## Rb₂UBr₆ (space group No. 225)
DFT (PBEsol) results
cell parameter a: 10.85 Å
ρ: 4.622 g cm⁻³
mean nearest-neighbor separation: 2.987 Å
minimum first-shell distance around Rb: 3.836 Å
longest Rb–neighbour distance in the first coordination sphere: 3.836 Å

## Sc₄AuAg₂In (space group No. 166)
r2SCAN meta-GGA results
cell parameter a: 4.871 Å
c-axis length: 23.79 Å
ρ: 7.207 g cm⁻³
mean nearest-neighbor separation: 2.902 Å

## cesium hexabromotungstate(IV) (space group No. 225)
MACE-MPA-0 (machine-learned potential) results
isotropic shear modulus μ (Hill approximation): 4.37 GPa
Young's modulus E in the Hill approximation: 10.76 GPa
single-crystal elastic constant C11: 12.59 GPa
single-crystal elastic constant C12: 3.70 GPa
single-crystal elastic constant C44: 4.32 GPa
νH: 0.231

## W3MoCu2Al10 (space group P4/mmm), +0.5% biaxial strain in the (001) plane
DFT (PBEsol) results
remark: doubtful: the average over energy may be far from the value at the Fermi level itself, and can even change the other way
near-Fermi-level density of states (DOS, window half-width ≈ 0.4 eV): 0.184 states/eV per atom

## ScTa₅ (space group No. 8), 1 GPa
optPBE-vdW results
volume: 19 Å³ per atom

## C₁₈H₁₂N₂O₂ (space group No. 5), 6 GPa
PET-OMat-S+D3(BJ) (machine-learned potential) results
lowest zone-center optical phonon frequency (negative if imaginary): 91.78 cm-1

## TiNb₃S₄Se₄ (space group No. 156)
r²SCAN+D3(BJ) results
ρ: 5.089 g cm⁻³
mean nearest-neighbor separation: 2.507 Å
cell parameter a: 3.404 Å
c-axis length: 25.07 Å
mean bond length between the Nb site and its 6 nearest neighbours: 2.541 Å

## Sn3Si5C6Ge2 (space group P3m1)
r²SCAN-L results
near-Fermi-level density of states (DOS, window half-width ≈ 0.4 eV): 0.126 states/eV per atom

## LaPtAs (space group I41md)
BEEF-vdW results
lowest zone-center optical phonon frequency (negative if imaginary): 28.69 cm-1

## Cu₆MgGe (space group No. 38)
r2SCAN meta-GGA results
volume: 13 Å³ per atom

## cubic Laves phase TaCo₂
r2SCAN meta-GGA results
cell parameter a: 6.756 Å
ρ: 12.87 g cm⁻³
mean nearest-neighbor separation: 2.526 Å
observed: a = 6.729 Å (β, f.c.c.); TaCo2 (α, MgZn2 type, P63/mmc): density = 12.73 g/cm³ (X-ray density, X-ray diffraction)

## CH₇F₅N₆O₂S (space group No. 2), 3 GPa
HSE06+D3(BJ) results
calculated energy gap: 4.7 eV

## InAlAsSb (space group No. 11)
DFT (PBEsol) results
formation energy per atom: -0.1 eV per atom

## La₃Li₂Ga₂ (space group No. 12)
DFT (PBEsol) results
calculated energy gap: 0.0 eV

## CaCoF₅ (space group No. 71)
PBEsol+DMFT results
largest long-lived d-shell local moment in the paramagnetic state: 3.803 Bohr magnetons
largest equal-time local magnetic moment of any d shell: 3.826 Bohr magnetons

## B₂SbAs (space group No. 115)
r2SCAN meta-GGA results
effective mass of electrons: 0.32 m0

## YFeIn (space group No. 12), 6 GPa
r2SCAN meta-GGA results
near-Fermi-level density of states (DOS, window half-width ≈ 0.2 eV): 0.664 states/eV per atom
spin polarization around the Fermi energy: -12.27 %
largest atomic spin magnetic moment: 1.504 Bohr magnetons

## TaTiNb5Pd (space group Immm)
r2SCAN meta-GGA results
cell parameter a: 6.479 Å
b-axis length: 6.512 Å
c-axis length: 6.575 Å
ρ: 9.575 g cm⁻³
mean nearest-neighbor separation: 2.824 Å

## Cd₄SSeTe₂ (space group No. 121)
PBE0 results
calculated direct band gap: 2.031 eV
median of the energy distribution of optical transitions: 6.195 eV

## FeRh₃Al₂ (space group No. 123), ε_biax = -2.4% in the (001) plane, all other strains zero
DFT (PBEsol) results
near-Fermi-level density of states (DOS, window half-width ≈ 0.2 eV): 0.465 states/eV per atom
spin polarization around the Fermi energy: -61.22 %
largest atomic spin magnetic moment: 3.041 Bohr magnetons
E_MAE (easy axis > 0): 0.012 meV per atom
Ku: 0.152 MJ/m³
element-resolved orbital moment for the most magnetic element: 0.047 Bohr magnetons

## In₃Sb₂As (space group No. 139), under uniaxial strain of +1.6% in the [110] direction
HSE06 hybrid DFT results
near-Fermi-level density of states (DOS, window half-width ≈ 0.2 eV): 0.488 states/eV per atom

## tin monophosphide (space group No. 166)
WC results
near-Fermi-level density of states (DOS, window half-width ≈ 0.2 eV): 0.070 states/eV per atom

## V₃O₄Se₂ (space group No. 156)
rVV10 results
net magnetization: 0.1 Bohr magnetons per atom

## Li₂Ta₂SeTe₃ (space group No. 156)
DFT (PBEsol) results
calculated energy gap: 0.5 eV